| formula | symmetry | case | method | remark | result | experiment |
|---|---|---|---|---|---|---|
| TaGe2 | P6222 | - | DFT (PBEsol) | - | ΔH_f -0.32 eV/atom | - |
| GeSi5 (11-20) surface | P3m1 | H-terminated 7.8 Å slab | DFT (PBE) | - | distance between the slab's top and bottom atomic planes, not counting H 5.908 angstrom; minimum interatomic distance excluding H atoms 2.354 angstrom | - |
| Sn4S7Se | Pm | neutral S vacancy (site 6 of 7), 24-atom cell, from the pure elements | PBE+D3 | - | formation energy 1.57 eV | - |
| NbWS4 | P-6m2 | Ta substituting for Nb (TaNb), substituted fraction x = 1/4 | DFT-LDA | - | density of states within about 0.4 eV of the Fermi energy 0.357 states/eV per atom | - |
| zinc-blende Si0.5Ge0.5 (110) surface | F-43m | H-terminated 11.8 Å slab | DFT (PBEsol) | - | theoretical VBM–CBM gap 0.88 eV | Si0.5Ge0.5 (alloy, amorphous): optical gap 1.43 eV (film, hydrogenated a-Si,Ge:H, about 50 at.% Ge, magnetron sputtered, Tauc plot) |
| Ga4Al2N5P | P3m1 | neutral Ga monovacancy (VGa) (site 3 of 4), 36-site supercell, all Δμ = 0 relative to the elemental phases | PET-OMat-S (machine-learned potential) | - | formation energy -0.50 eV | - |
| MnP-type nickel monosilicide | - | - | DFT (PBE) | - | ΔH_f -0.50 eV/atom | formation enthalpy -0.4642 eV/atom (298 K) |
| LiSr2Ge3 (010) surface | Pnnm | t_film = 11.7 Å | r2SCAN meta-GGA | doubtful: it includes the strain energy of another functional's geometry | γ_surf 0.40 J m-2 | - |
| purple plague (gold dialuminide) | - | neutral Au monovacancy (VAu), 24-atom simulation cell, Au-rich chemical potentials | r2SCAN meta-GGA | - | formation energy 3.38 eV | - |
| IrWO5 | Amm2 | neutral O monovacancy (VO) (next to 2 W), 28-site supercell, all Δμ = 0 relative to the elemental phases | DFT (PBEsol) | - | formation energy 4.96 eV | - |
| stishovite (silicon(IV) oxide) | P42/mnm | (110) surface, t_film = 5.9 Å | r2SCAN meta-GGA | - | IP 8.49 eV | SiO2 (amorphous): ionisation energy 9.4 eV |
| MgSc2GeO6 | P21/c | F substituting for O (FO) (site 1 of 3), substituted fraction x = 1/24 | DFT (PBEsol) | - | total spin moment m_s of the cell 1 μ_B; largest single-site spin moment (m_max) 0.127 μ_B | - |